Calculated properties

* MoCrIr$_6$ (P4/mmm, #123), -4.5% strain applied along the [100] axis: r²SCAN density of states within about 0.2 eV of the Fermi level 0.607 states/eV per atom, spin polarisation near the Fermi level 45.79 %, largest spin moment on one atom 2.747 μB
* chalcopyrite CdSnAs2 (I-42d), -1.5% biaxial strain in the (001) plane: PET-OMat-S (machine-learned potential) volume 29 Å³ per atom
* Pb3Au2Hg2Sb4 (P-3m1): TPSS calculated band gap 0.0 eV
* C$_8$H$_8$OSe$_2$ (P$\bar{1}$, #2), at 2 gigapascals: SevenNet-l3i5+D3(BJ) (machine-learned potential) volume 10 Å³ per atom
* Ru$_2$CuAl$_6$ (C2/m, #12), Immm-ordered: HSE06 calculated band gap 0.0 eV
* BaAlBr$_6$ (Fm$\bar{3}$m, #225): r²SCAN-L formation energy -1.4 eV per atom
* C$_{10}$H$_6$B$_2$F$_4$N$_4$ (C2/m, #12), at 6 gigapascals: MACE-MPA-0+D3(BJ) (machine-learned potential) lowest optical phonon at the zone centre (negative if imaginary) -79.31 cm⁻¹
* TaTiNb5Pd (Immm): r²SCAN density of states within about 0.2 eV of the Fermi level 1.261 states/eV per atom
* MgCd$_2$Zn$_2$O$_5$ (I$\bar{4}$m2, #119), +0.8% equibiaxial strain in (001): r²SCAN strain normal to the (001) plane -1.289 %
* CaIrO3-type MgSiO$_3$, at 1.5 gigapascals: HSE06 onset of strong absorption (10 per μm) 8.534 eV, reflectance at 589 nm 6.828 %, refractive index at 589 nm 1.708, extinction coefficient at 589 nm 0.000, refractive index at 193 nm 1.839, extinction coefficient at 193 nm 0.000; vs experiment: MgSiO3 (enstatite (orthorhombic)) at ambient pressure: refractive index 1.65 (at 589 nm, single value)
* Li$_2$PdIn (F$\bar{4}$3m, #216): vdW-DF-cx density of states within about 0.2 eV of the Fermi level 0.376 states/eV per atom, mean Fermi velocity 8.806 10⁵ m/s, shear modulus (Hill average) 21.92 GPa, Young's modulus (Hill average) 59.06 GPa, elastic constant C11 74.59 GPa, elastic constant C12 59.36 GPa
* Nb$_2$MoO$_8$ (Cmm2, #35), +3% equibiaxial strain in (001): PET-OMAD-S (machine-learned potential) energy relative to the unstrained cell 32.74 meV/atom, mean in-plane stress, positive in tension 12.23 GPa